DFT results

r2SCAN+rVV10 gives the (120) surface plane of Ca5Al2Bi6 (Pbam) (top layer Ca, then CaBi and, on the other side, top layer CaBi, then 2 Bi) a surface energy averaged over both terminations of 0.56 J/m^2 and an average isotropic surface stress (positive = tensile) of 0.5 N/m.